First-principles data

orthorhombic RbPtPaSe<sub>3</sub> (space group Cmcm) was studied in hybrid DFT (HSE06), where its theoretical lowest direct bandgap equals 1.27 eV, its theoretical band gap including spin-orbit coupling equals 1.13 eV and its theoretical E<sub>g</sub>^dir (with SOC) equals 1.17 eV.
rhombohedral ScMn<sub>2</sub>Co<sub>9</sub> (space group R-3m) was studied in DFT (r2SCAN), where its Sc-3d N(E<sub>F</sub>) per eV per Sc atom equals 0.66, its Mn-3d N(E<sub>F</sub>) per eV per Mn atom equals 0.24 and its Co-3d N(E<sub>F</sub>) per eV per Co atom equals 0.85.
Within DFT (r2SCAN), monoclinic Y<sub>5</sub>ZrP<sub>6</sub> (space group C2/m) is found to have a plasma frequency of 3.35 eV, an rms electron group velocity at E<sub>F</sub> of 7.41 ×10⁵ m/s, a product of resistivity and mean free path of 33.2 ×10⁻¹⁶ Ω m², a lowest plasma frequency ω<sub>p</sub> of 3.24 eV, a highest plasma frequency ω<sub>p</sub> in any direction of 3.49 eV and a resistivity–mean free path product along the best axis of 30.3 ×10⁻¹⁶ Ω m².
orthorhombic ScNiSi<sub>3</sub> (space group Cmmm) was studied in DFT (r2SCAN), where its nearest-neighbour Ni–Si distance equals 2.18 Å and its nearest-neighbour Sc–Si distance equals 2.89 Å.